Calculations on trigonal CoNiSe2 (space group P-3m1, no. 164) (nonmagnetic calculation) with r2SCAN yield an enthalpy of formation of -0.18 eV/atom.
With r2SCAN+rVV10, we obtain for orthorhombic Ca4Cl16Cs5Rb3 (space group Pmc21, no. 26) an enthalpy of formation of -2.54 eV/atom.
Calculations on rock-salt YN (space group Fm-3m) with r2SCAN yield an enthalpy of formation of -1.96 eV/atom. Experimentally, it has a formation enthalpy of -301 kJ/mol (298 K).
With r2SCAN, we obtain for triclinic AlLiO6Si2 (space group P1, no. 1) an enthalpy of formation of -3.00 eV/atom. As measured, AlLiO6Si2 (α-spodumene, C2/c) has a formation enthalpy of -729.4 kcal/mol.
Calculations on hexagonal Al3BeZr2 (space group P63/mmc, no. 194) with r2SCAN yield an enthalpy of formation of -0.49 eV/atom.
With r2SCAN+rVV10, we obtain for Ag2TiSe3 (space group Cmc21) an enthalpy of formation of -0.61 eV/atom.
Calculations on trigonal AlBaF6Rb (space group P3m1, no. 156) with HSE06 yield an enthalpy of formation of -3.69 eV/atom.
Calculations on FeNi2Pt (space group P4/mmm) with r2SCAN+rVV10 yield an enthalpy of formation of -0.24 eV/atom.
Calculations on orthorhombic F6InY (space group Imma, no. 74) with PBE yield an enthalpy of formation of -3.29 eV/atom.
With r2SCAN+rVV10, we obtain for monoclinic Ag2InLi4 (space group P2/m, no. 10) an enthalpy of formation of -0.19 eV/atom.
Calculations on rhombohedral Ca2Fe3O12Sr3 (space group R3, no. 146) with r2SCAN+U yield an enthalpy of formation of -2.27 eV/atom.
With r2SCAN, we obtain for monoclinic LaCm3O6 (space group C2/m, no. 12) an enthalpy of formation of -3.54 eV/atom.
With r2SCAN+D4, we obtain for triclinic N2O5S5 (space group P1, no. 1) (nonmagnetic calculation) an enthalpy of formation of -0.24 eV/atom.
With PBE, we obtain for Cs2AgAuBr6 (space group I4/mmm) an enthalpy of formation of -0.94 eV/atom.
Calculations on tetragonal F5OSrTi2 (space group I4mm, no. 107) with r2SCAN yield an enthalpy of formation of -3.55 eV/atom.
Calculations on monoclinic Hf3Te2Ti (space group C2/m, no. 12) with r2SCAN+rVV10 yield an enthalpy of formation of -0.55 eV/atom.
With PBE, we obtain for tetragonal AlLi2Os2Ta3 (space group I-42d, no. 122) (nonmagnetic calculation) an enthalpy of formation of -0.26 eV/atom.
With r2SCAN, we obtain for tetragonal Nb3Si (space group I-4, no. 82) an enthalpy of formation of -0.45 eV/atom.
With r2SCAN, we obtain for tetragonal CCd2NNi6 (space group P4/mmm, no. 123) an enthalpy of formation of -0.04 eV/atom.
With HSE06, we obtain for rhombohedral N3YZn3 (space group R3m, no. 160) an enthalpy of formation of -0.51 eV/atom.
With PBE, we obtain for monoclinic calcium bromide iodide (space group P21/m, no. 11) an enthalpy of formation of -1.86 eV/atom.
Calculations on La2BiO3Br3 (space group Cmme) with r2SCAN yield an enthalpy of formation of -2.62 eV/atom.
With r2SCAN+U, we obtain for cubic Cl6CoCsMo (space group F-43m, no. 216) an enthalpy of formation of -1.33 eV/atom.
Calculations on triclinic potassium pentafluoromanganate(III) (space group P-1, no. 2) with PBEsol yield an enthalpy of formation of -2.66 eV/atom.